the reaction PH* → H* + P* on Al/Cu-terminated θ-CuAl2(101) was studied in optB88-vdW//rev-vdW-DF2 (remark: the same calculation in rev-vdW-DF2 missed its lab check), where its activation barrier relative to the adsorbed reactant equals 0.57 eV.

A Zn atom (bonded to 4 O; 2.44 Å from the defect) at interstitial H (charge -1; as a hydroxyl; nearest metals Zn at 2.4 Å, Ga at 2.6 Å, Zn at 2.6 Å, Ga at 2.6 Å and Zn at 3.0 Å) in gallium zinc oxide (amorphous, 1 Ga per 2 Zn) was studied in r2SCAN meta-GGA (remark: such values missed their lab check; a learned potential made the glass; metals trap two of the electrons, and in HSE06 such forms are almost never as stable as charge +1), where its ⁶⁷Zn quadrupole coupling C_Q (eQV_zz/h) equals 23.6 MHz and its electric-field-gradient (EFG) asymmetry η equals 0.47.

the gas-phase reaction MoOF4 + SiCl(OSiH3)3 → Mo(OSi(OSiH3)3)ClF4 (second reactant: a molecular model of a chloride; surface modeled: silica) was studied in transition-state theory with Eckart tunneling on ωB97M-V//ωB97X-D3(BJ) (remark: not checked against measurements), where its common logarithm of the limiting high-pressure reaction probability per collision at 100 °C equals -23.9, its common logarithm of the limiting high-pressure reaction probability per collision at 200 °C equals -20.2, its common logarithm of the limiting high-pressure reaction probability per collision at 300 °C equals -17.8 and its common logarithm of the limiting high-pressure reaction probability per collision at 400 °C equals -16.1.

vacancy-compensated Si-doped Al0.75Sc0.25N in the layered hexagonal phase, kept flat, with 6.25% Si and 2.08% vacancies per cation site (epitaxially strained to the (0001) plane of the wurtzite phase at 0% biaxial strain, single Al32Sc12Si3N48 SQS) was studied in DFT-LDA (remark: not checked against measurements), where its energy above the wurtzite film equals 241.3 meV per formula unit.

A Zn atom (bonded to 4 O; 3.70 Å from the defect) at an O vacancy holding two H (charge 0; as two H on metals; the missing O was bonded to 2 Ga and 2 Zn; nearest metals Zn at 1.9 Å, Ga at 2.0 Å, Ga at 2.1 Å, Zn at 2.4 Å and Zn at 3.4 Å) in amorphous mixed oxide of indium, gallium and zinc in the atomic proportions 1:3:2 was studied in HSE06 on r2SCAN geometries (remark: such values missed their lab check; a learned potential made the glass), where its ⁶⁷Zn quadrupole coupling C_Q (eQV_zz/h) equals 23.6 MHz.

A Ga atom (with a share of the trapped electrons; neighbours O at 1.84, 1.86 and 1.94 Å; nearest metal Zn at 2.65 Å; 1.41 Å from the defect) at an O vacancy (charge 0; the missing O was bonded to 1 In, 1 Ga and 2 Zn; nearest metals Ga at 1.4 Å, Zn at 1.6 Å, Zn at 1.7 Å, In at 2.7 Å and Zn at 3.3 Å) in amorphous mixed oxide of indium, gallium and zinc in the atomic proportions 5:1:6 was studied in r2SCAN meta-GGA (remark: such values missed their lab check; a learned potential made the glass), where its quadrupole interaction constant C_Q of the ⁷¹Ga nucleus equals 11.4 MHz and its electric-field-gradient (EFG) asymmetry η equals 0.53.

Substitutional Rh on the Hf site (RhHf) in HfZrO4 [Pc, no. 7] (total spin moment of 1 μB in the -2 charge state and 0 μB in the -3 charge state, with a metastable structure in the -2 charge state) was studied in DD-r2SCAN (remark: such values missed their lab check), where its reorganisation energy λ for q = -2, starting at the q = -3 equilibrium geometry equals 1.19 eV, its Huang–Rhys factor S for relaxation in charge state -2 from the geometry of charge state -3 equals 35, its effective phonon energy at charge -2, -2/-3 configuration coordinate equals 29 meV, its reorganisation energy λ for q = -3, starting at the q = -2 equilibrium geometry equals 1.21 eV, its Huang–Rhys factor S for relaxation in charge state -3 from the geometry of charge state -2 equals 36 and its effective phonon energy at charge -3, -2/-3 configuration coordinate equals 28 meV.

Within TASK on r2SCAN geometries, O-doped BAs (F-43m, 3.12% of As sites substituted, 1.1×10²¹ cm⁻³) (ordered neutral dopants, lattice constants fixed at pristine r2SCAN values, dopant site symmetry mm2, SOC neglected) (remark: not checked against measurements; another form is close in energy, and other methods may prefer it; one dopant per cell can't show mixed charge states) is found to have a host-band free-carrier count per dopant of 0.00.

An Al atom (bonded to 3 N at 1.76 to 1.89 Å; 2.2 Å from the defect's centre; 1.0 Å into the Al0.25Ga0.75N from the interface at the N face (000-1) of Al0.25Ga0.75N) at an N vacancy (charge +3; 3.3 Å into the Al0.25Ga0.75N from the interface at the N face (000-1) of Al0.25Ga0.75N) in a stack of Si3N4/Al0.25Ga0.75N system (polar Al0.25Ga0.75N orientations) was studied in HSE06 ΔSCF (remark: atoms' shifts narrowly missed their lab check; one small model of the interface; the frozen core made Al's shifts 12% off in test molecules; not converged with the cell's size), where its Al 2p chemical shift relative to the same atom in the absence of the defect equals 1.20 eV.

Within HSEsol, the Be–vacancy pair (BeC–VC) in diamond (C) (lowest-energy configuration for each charge state) is found to have a minimum principal component of the elastic dipole tensor, charge state -2, Fermi level at the valence band maximum (positive for expansion) of -13.6 eV, a middle principal elastic dipole moment at charge -2, Fermi level at VBM (sign convention: positive expands the crystal) of 14.0 eV and a maximum eigenvalue of the elastic dipole tensor Pij for q = -2 and EF = E_VBM (positive = expansive) of 14.0 eV.

the reaction Ru(chd)(CO)3* → Ru(cyclo[CH2CHCHCHCHCH])(CO)3* + H* on Al-terminated RuAl(100) precovered with 16.1 H per nm² (1.61 nm² cell, chd: 1,3-cyclohexadiene) was studied in harmonic transition-state theory on RPBE//rev-vdW-DF2 (remark: may be too fast, as any rise to the separated fragments isn't counted), where its log10 k_fwd (s⁻¹) at 200 °C equals 2.5, its log10 k_fwd (s⁻¹) at 300 °C equals 4.4 and its log10 k_fwd (s⁻¹) at 400 °C equals 5.7.

Within r2SCAN+rVV10, an O atom (bonded to C, and to Zr of the surface) of intact adsorbed RuCpEt(CO)2 on hydroxylated monoclinic ZrO2(-111), with 4.5 bridging OH per nm² (coverage 0.75 per nm²) is found to have a r(O-C) of 1.16 Å, an oxygen–zirconium bond distance to the surface of 2.59 Å and a z − z(top heavy atom of the adsorbate-free surface) of 1.3 Å.

the reaction Al(N(CH3)2)2Cl* → Al(N(CH3)2)2* + Cl* on Al/Cu-terminated η2-CuAl(001) (axes b < c < a) was studied in RPBE//rev-vdW-DF2 (remark: this method puts whole depositions too far uphill), where its ΔrE for separately adsorbed species equals 0.10 eV.

The B–Be complex (BSi–BeSi) in 4H-SiC (4H polytype, charge 0, spin 1/2, on the hexagonal site of Si and the hexagonal site of Si, about C1 symmetry, nucleus: Si with 4 C at 1.86 to 1.90 Å, 1.86 Å from the atom with the most spin) was studied in HSE06 hybrid DFT (remark: the cell is far too small for this state), where its Voronoi atomic spin population ρ equals -0.001 electrons, its PAW-sphere s spin population of the atom equals -0.001 electrons, its l = 1 component of the spin population in the atom's PAW sphere equals -0.002 electrons and its Nd↑ − Nd↓ in the atom's PAW sphere equals 0.003 electrons.

N on O's site in HfO2 [Pca21] (charge +3, at a 3-fold site of O, C1 symmetry, local vibrational mode: the highest of 2, mainly a stretch of O-N) was studied in PBEsol at r2SCAN's lattice (remark: its lab check passed, but had no case like this), where its harmonic wavenumber equals 929 cm⁻¹.

Within LAK on r2SCAN geometries, an O atom (bonded to 2 Ga and 1 Zn; 2.90 Å from the defect) at an O vacancy with one H 2.8 Å away (charge -1; as H on metal; the missing O was bonded to 2 Ga and 1 Zn; the metals nearest to the vacant site are Ga at 1.5 Å, Ga at 1.5 Å, Zn at 2.6 Å, Ga at 3.5 Å and Zn at 3.5 Å) in amorphous Ga-Zn oxide (Ga:Zn = 2:1) (remark: such values missed their lab check; a learned potential made the glass; metals trap two of the electrons) is found to have a ¹⁷O quadrupole coupling C_Q (eQV_zz/h) of 4.84 MHz.

Cd on Ti's site in rhombohedral BaTiO3 [R3m] was studied in r2SCAN with HSE06 band edges (remark: a further charge may be stable), where its highest stable defect charge state equals 0.00 e and its minimum stable charge q_min equals -2 e.

F loss from TaF5* to give TaF4* and F* on the Si-terminated (10-12) facet of TaSi2 already carrying 15.7 Si adatoms per nm² (surface cell area 1.53 nm²) was studied in optB88-vdW//rev-vdW-DF2 (remark: the same calculation in rev-vdW-DF2 missed its lab check on clean surfaces' barriers; the layer has a lower arrangement that the search missed; the surface itself rearranges; the layer is metastable; the top lies below the separated reactants or products), where its transition-state energy relative to the gas-phase reactant equals -1.11 eV and its ΔETS relative to the clean surface (gas-phase reference for both) equals -0.71 eV.

Within r2SCAN meta-GGA, substitutional As on the O site (AsO) in tetragonal PbTiO3 (at the 1b Wyckoff position with 1 Ti nearest neighbours, average distance 1.76 Å) is found to have a nearest-neighbour As–O distance, charge state +7 of 1.79 Å and an As off-site displacement, q = +7 of 2.42 Å.

gaseous TiO (name: titanium monoxide) was studied in binary-encounter-Bethe (BEB) theory on G0W0 levels//ωB97X-D3(BJ) (remark: not checked against measurements), where its total ionization cross section at an incident electron energy of 8 eV equals 0.231 Å², its total ionization cross section at an incident electron energy of 10 eV equals 0.772 Å², its total ionization cross section at an incident electron energy of 12 eV equals 1.33 Å², its total ionization cross section at an incident electron energy of 15 eV equals 2.39 Å², its total ionization cross section at an incident electron energy of 20 eV equals 3.70 Å² and its total ionization cross section at an incident electron energy of 30 eV equals 5.13 Å².

Within RPBE//rev-vdW-DF2, the reaction Mo(CH2CHCH2)Cp(CO)2* → Mo(CH2CHCH2)(CO)2* + (Cp)* on Mo(110) precovered with 1.1 (Cp) per nm² (surface cell area 1.75 nm²) (remark: the saddle has no imaginary mode on a rigid slab; a lower path may have been missed; DFT didn't follow the whole path) is found to have a transition-state energy relative to the gas-phase reactant of 0.25 eV.

Within DFT (PBEsol), the band of the Si-Cl stretch of Cl bonded to Si (one mode per cell) at the reacting site before the step Cl* + H* → HCl(g) (at two bonded surface atoms (Si-Cl and Ge-H)) on H/Si(110) (H-capped everywhere but the reacting site) (cell area 1.3 nm²) is found to have an avg. bond length (stretching bonds) of 2.093 Å.

Y- and H-doped o-Hf0.5Zr0.5O2 (Pca2₁), Y on 6.25% of cation sites and H on 3.12% of anion sites (fully relaxed Hf15Zr15Y2O62H2 supercell, one special quasi-random structure) was studied in HSE06 hybrid DFT (remark: not checked against measurements), where its K_VRH equals 209 GPa and its modulus of rigidity (Hill average) equals 108 GPa.

Within r2SCAN meta-GGA, cleavage on the (211) plane of SrO [Fm-3m, no. 225] (both surfaces Sr–O terminated, initial interplanar distance 1.05 Å at the cleavage plane) is found to have a rigid decohesion energy at an opening of 1.05 Å of 1.838 J/m^2, a rigid decohesion energy at an opening of 1.4 Å of 2.583 J/m^2, a rigid decohesion energy at an opening of 1.9 Å of 3.446 J/m^2, a rigid decohesion energy at an opening of 2.6 Å of 4.250 J/m^2, a rigid decohesion energy at an opening of 3.6 Å of 4.817 J/m^2 and an energy per unit area to pull the two halves far apart without relaxation of 5.059 J/m^2.